Computed values

amorphous InGaZnO4 (cooled at 270 K/ps), O atom (bonded to 2 In and 1 Ga; 3.90 Å from the defect) at an O vacancy (charge +2; the missing O was bonded to 2 In and 2 Zn; nearest metals In at 2.4 Å, Zn at 2.4 Å, In at 2.4 Å, Zn at 2.5 Å and Zn at 3.2 Å)
functional: r²SCAN
remark: not checked against measurements; a learned potential made the glass; without the cell's charged background, about 0.2 eV higher per unit of positive charge; with the core hole its sign may differ
initial-state chemical shift of the O 1s binding energy from its mean in the defect-free film: 0.05 eV
O 1s BE shift (initial state only, same atom, defective minus pristine): -0.05 eV